1. NiSO4·H2O in #15: r2SCANh computed band-gap energy 5.0 eV
2. fcc Ag: revPBE+D3 C33 145 GPa, C44 60.6 GPa, C66 60.6 GPa [experimental value: C44 46.12 GPa (single crystal, 293 K, adiabatic)]